First-principles data

formula	space group	case	functional	remark	result
AuAl2	No. 225	S bound to the Au vacancy, S uptake from H2S with H2 evolution, at a site bordered by 8 Al, counting the cost of creating the vacancy by moving one Au to its elemental phase	r2SCAN	not checked against measurements	solution energy E_sol excluding zero-point energy 1.57 eV; heat of solution with zero-point correction 1.45 eV
otherwise H-terminated Si(110)	-	band of the bend of SiH bonded to three Si (4 modes per cell) beside the reacting site before the step SiH2Cl2(g) → SiH2Cl* + Cl* (at two bonded surface atoms (bare Ge and bare Ge)), 1.3 nm² supercell	PBEsol	-	mean harmonic wavenumber weighted by IR intensity 590 cm⁻¹
bare Ta(110) surface	-	W atom (in Cl3W; bonded to 3 Cl, and to 4 Ta of the surface) of the adsorbed product of the step WCl4* → WCl3* + Cl* (earlier: WCl5 dissociates at its bond to Cl), 0.81 nm⁻² coverage	RPBE ΔSCF on r2SCAN+rVV10 geometries	its lab check passed, but had no case like this; its calibration, in a metal, may not carry over; the product may have lower forms; less sure for a transition metal in a compound	W 4f7/2 binding energy (referenced to the Fermi level, calibrated to one measured line) 30.85 eV
antiferrodistortive SrTiO3	-	Os-on-Ti substitution (Os_Ti), charge -1, spin 1/2, about C4h symmetry, nucleus: O with 1 Ti at 1.85 Å, 1 Os at 2.02 Å and 4 Sr at 2.77 to 2.80 Å, 2.02 Å from the atom with the most spin, mean of 2 alike	HSE06	some of the distortion may be the host's own	¹⁷O HFC principal value Aii (lowest in magnitude) 1.14 MHz; ¹⁷O principal hyperfine coupling constant (middle by magnitude) -1.58 MHz; ¹⁷O A-tensor eigenvalue of largest magnitude -1.58 MHz; core spin-polarisation contribution to A_iso(¹⁷O) 1.14 MHz